First-principles data

Task: estimate the HSE result for the (010) surface of Pb6SeS5 in C2/m (19.2 Å film).
Answer: electron affinity χ 3.93 eV

Q: What does DFT-LDA give for a sheet of W2SSe3 in C2/m (2 layers)?
A: The electron affinity χ is 4.27 eV.

Q: What does GGA-PBEsol give for the (11-20) facet of ordered AlAs0.5Sb0.5 in R3m (10.6 Å thick film)?
A: The electron affinity χ is 4.35 eV.

Q: What does HSE06@PBE give for the (11-20) surface of 2H-SiC in P63mc (9.2 Å film, hydrogen-capped)?
A: The electron affinity χ is 1.84 eV.

Q: What does HSE06@PBE give for a sheet of SnPtS2Se2 in P2/m (2 layers)?
A: The electron affinity χ is 4.64 eV.

Q: What does DFT-LDA give for the (11-20) facet of ordered ZnS0.5Se0.5 in P3m1 (5.9 Å thick film)?
A: The electron affinity χ is 3.55 eV.

Task: estimate the GGA-PBEsol result for the (11-20) facet of ordered Mg0.5Cd0.5Se in P3m1 (8.5 Å thick film).
Answer: electron affinity χ 4.01 eV

Task: estimate the HSE06@PBE result for the (010) facet of In3P2As in Imm2 (6.3 Å thick film).
Answer: electron affinity χ 4.35 eV